Computed values

Pd2Si (P-62m), B trapped at a vacancy of Pd, the lowest of the inequivalent Pd sites, B next to 2 Si and 4 Pd by r2SCAN meta-GGA -> vibrational energy ħω of B in the fixed host (lowest of three modes) 42 meV, vibrational energy ħω of B in the fixed host (middle of three modes) 51 meV, vibrational energy ħω of B in the fixed host (highest of three modes) 70 meV
As2Se3 glass, reaction Se-Se + HF → Se-F + H-Se of one molecule with one Se-Se bond, at one 2.33 Å bond picked as typical, with the attacked Se bonded to 1 Se and 1 As, and the leaving Se to 1 Se and 1 As at an angle of 103° to the bond, with the molecule beside it, before it reacts by r2SCAN+rVV10 (remark: a learned potential made the glass) -> distance from the attacked Se to the leaving Se 2.33 Å, distance from the attacked Se to the molecule's F 3.48 Å, distance from the molecule's F to the transferred H 0.97 Å, distance from the leaving Se to the transferred H 3.28 Å
4H-CSi (P6_3mc), Pd_Si, 4H polytype, charge +1, spin 1/2, on the hexagonal site of Si, about C3v symmetry, nucleus: C with 4 Si at 1.88 to 1.89 Å, 6.36 Å from the atom with the most spin, mean of 3 alike by r2SCAN on HSE06 geometries -> net spin on the atom (in its Voronoi cell) 0.013 electrons
Ga-for-Sn substitution with an adjacent S vacancy in isolated monolayer 1T-SnS2 by r2SCAN+rVV10 (remark: not checked against measurements) -> binding energy (positive if they attract) (between neutral defects) 1.76 eV
Al (Fm-3m), Ti on Al's site by r2SCAN meta-GGA -> magnetic moment of Ti 0 μB, relaxation volume 0.7 Å³, shortest Ti-Al distance 2.80 Å
amorphous In-Ga-Zn oxide (In:Ga:Zn = 5:1:6), In atom (bonded to 6 O; 3.98 Å from the defect) at an O vacancy (charge 0; the missing O was bonded to 4 Zn; nearest metals Zn at 1.6 Å, Zn at 1.6 Å, Zn at 1.7 Å, Zn at 2.1 Å and Ga at 3.5 Å) by r2SCAN meta-GGA (remark: such values missed their lab check, which had only other elements; a learned potential made the glass) -> quadrupole coupling C_Q of ¹¹⁵In 226 MHz, field-gradient asymmetry η 0.30
Al2Pt (Fm-3m), Ir diffusing by the vacancy mechanism, on Al's site, paired with a vacancy of Al, rich limits set by the pure elements or spontaneous vacancies, ignoring other compounds by r2SCAN meta-GGA (remark: this method missed its lab check; diffusion in real samples may be far faster) -> activation energy of diffusion with equilibrium vacancies (Pt-rich) 2.35 eV, activation energy of diffusion with equilibrium vacancies (Al-rich) 3.80 eV
Si(100)-(2×1), with one F on each dimer atom, surface Si atom (bonded to 3 Si, and to N of the adsorbate; 1.4 Å below the adsorbate-free surface's top heavy atom) beside reacted Sn(NMe2)4 (split into C6H18FN3Sn (with F from the slab, with no bond to the surface) and C2H6N (on Si)), coverage 0.85 per nm² by HSE06 ΔSCF on r2SCAN+rVV10 geometries (remark: its lab check passed, but had no case like this; other products may be lower) -> core-level Si 2p3/2 binding energy (from the vacuum level of the adsorbate-free surface, calibrated to one measured line) 106.16 eV, core-level Si 2p3/2 binding-energy shift (relative to the substrate's own line) 0.44 eV
Co(CO)(NO)* dissociation into Co(CO)* and NO* on the Al/Co-terminated CoAl(110) surface by harmonic transition-state theory on RPBE//rev-vdW-DF2 (remark: a ligand is bound by another atom than usual; the saddle has no imaginary mode on a rigid slab) -> log10 of the forward rate constant in s⁻¹ (200 °C) 7.9, log10 of the forward rate constant in s⁻¹ (300 °C) 8.7, log10 of the forward rate constant in s⁻¹ (400 °C) 9.4
solution-phase oxidation of the Si-Si linkage of SiH3-SiH3 (a molecular cluster representing silicon) by HO2⁻ in water, 4 further explicit waters, etchant at 1 mol/L, multistep oxidation by ωB97M-V/SMD//B3LYP-D4 (remark: this method missed its lab check) -> electronic energy of the reactant complex relative to the separated reactants -19.3 kJ/mol, electronic energy of the first transition state relative to the separated reactants (Si-O forms) -23.4 kJ/mol, electronic energy of the intermediate relative to the separated reactants (adduct) -29.8 kJ/mol, electronic energy of the second transition state relative to the separated reactants (Si-O forms, Si-Si breaks, O-O breaks and H transfer) 11.9 kJ/mol, electronic energy of the product complex relative to the separated reactants -556.0 kJ/mol
wurtzite GaN, Co_Ga, charge +2, no free-carrier scattering, 1e20 defects/cm³, averaged over directions by PBEsol (partly with r2SCAN force constants) + T-matrix and Boltzmann transport (remark: the same calculation in r2SCAN missed its lab check on dopants that give free carriers; the defect's scattering is probably a little low; the change in the bonds probably reaches beyond the atoms calculated; from a small supercell, whose images affect the defect strongly) -> lattice thermal conductivity at 200 K 250 W/(m K), lattice thermal conductivity at 400 K 111 W/(m K), lattice thermal conductivity at 600 K 73.4 W/(m K)
hydroxylated α-Al2O3(0001), with 15.3 bridging OH per nm², reaction O-H* + O-Y(OH)2* → (O)2Y(OH)* + H2O (condensation; following O-H* + YCp3 → O-Y(C5H5)2* + CpH and then O-Y(C5H5)2* + H2O → O-Y(C5H5)(OH)* + CpH and then O-Y(C5H5)(OH)* + H2O → O-Y(OH)2* + CpH; the grafted Y is bonded to one O and two OH of the surface), 1.37 nm² cell by r2SCAN+rVV10 (remark: not checked against measurements) -> activation barrier 0.63 eV, reverse barrier (from the adsorbed products) 0.02 eV, overall barrier (largest rise from any state to a later one, desorption included) 1.63 eV
bare Rh(111), ordered monolayer of the phosphonic acid C11H25O3P (R-PO(OH)2 → RPO3H* + ½ H2, R = undecyl), 3.22 molecules per nm², 1 per cell by optB88-vdW on rev-vdW-DF2 geometries (remark: not checked against measurements; noisy by about 0.05 eV) -> work function of the uncoated surface 5.47 eV
Cu(hfac)2 adsorbed on Al/Cu-terminated η2-CuAl(001) (axes b < c < a), hfac: hexafluoroacetylacetonate by rev-vdW-DF2 -> shortest bond from adsorbate Cu to surface Cu 2.44 Å, shortest bond from adsorbate Cu to surface Al 2.48 Å, shortest bond from adsorbate O to surface Al 1.78 Å, shortest bond from adsorbate C to surface Al 2.15 Å, longest Cu-O bond length within the adsorbate 2.11 Å, longest O-C bond length within the adsorbate 1.41 Å
amorphous Ga-Zn oxide (Ga:Zn = 1:1), O atom (bonded to 2 Ga and 1 Zn; 2.34 Å from the defect) at an O vacancy (charge 0; the missing O was bonded to 1 Ga and 3 Zn; nearest metals Zn at 1.4 Å, Zn at 1.8 Å, Zn at 2.1 Å, Ga at 2.2 Å and Ga at 3.5 Å) by r2SCAN meta-GGA (remark: not checked against measurements; a learned potential made the glass; with the core hole its sign may differ) -> initial-state O 1s binding-energy shift (relative to its element's mean in the defect-free film) 0.10 eV, initial-state O 1s binding-energy shift (relative to the same atom without the defect) 0.63 eV
amorphous gallium zinc oxide with an atomic Ga:Zn ratio of 1:2, Zn atom (neighbours O at 1.87, 1.96, 2.05 and 2.07 Å; nearest metal Ga at 2.89 Å; 2.5 Å from the defect) at interstitial H (charge +1; as a hydroxyl; nearest metals Zn at 2.5 Å, Zn at 2.5 Å, Zn at 2.5 Å, Zn at 2.8 Å and Zn at 2.8 Å) by r2SCAN meta-GGA (remark: such values missed their lab check; a learned potential made the glass) -> quadrupole coupling C_Q of ⁶⁷Zn -28.8 MHz, field-gradient asymmetry η 0.04